Computed values

## RuMoNb6 [I4/mmm]
r²SCAN results
r2SCAN electron-phonon resistivity at room temperature in the lowest-resistivity direction, including any SOC correction: 6.94 μΩ·cm

## YB [R-3m]
r²SCAN results
r2SCAN electron-phonon resistivity at room temperature in the lowest-resistivity direction, including any SOC correction: 37.78 μΩ·cm

## Zr2Sc3N4 [R-3m]
r²SCAN results
r2SCAN electron-phonon resistivity at room temperature in the lowest-resistivity direction, including any SOC correction: 24.13 μΩ·cm

## RhCuGa2 [Cmme]
r²SCAN results
r2SCAN electron-phonon resistivity at room temperature in the lowest-resistivity direction, including any SOC correction: 19.81 μΩ·cm

## Zn2V3TiC2 [P3m1]
r²SCAN results
r2SCAN electron-phonon resistivity at room temperature in the lowest-resistivity direction, including any SOC correction: 69.46 μΩ·cm

## Zr4LaN5 [I4/m]
r²SCAN results
r2SCAN electron-phonon resistivity at room temperature in the lowest-resistivity direction, including any SOC correction: 25.39 μΩ·cm

## Ti6ON2 [Pnnm], spin-orbit: if heavy
r²SCAN results
r2SCAN electron-phonon resistivity at room temperature in the lowest-resistivity direction, including any SOC correction: 19.20 μΩ·cm
resistivity anisotropy ρ_max/ρ_min (r2SCAN, with any spin-orbit correction): 2.60
phonon contribution to the resistivity at 77 K from Ziman's formula with the r2SCAN functional and any spin-orbit coupling (SOC) correction: 2.16 μΩ·cm
temperature coefficient of the phonon-limited resistivity at room temperature (r2SCAN, with any spin-orbit correction): 0.447 % per K
Drude scattering time τ at room temperature: 16.67 fs
plasma energy ħω_p (r2SCAN): 3.04 eV

## In4PdCa [Cmcm]
r²SCAN results
r2SCAN electron-phonon resistivity at room temperature in the lowest-resistivity direction, including any SOC correction: 11.99 μΩ·cm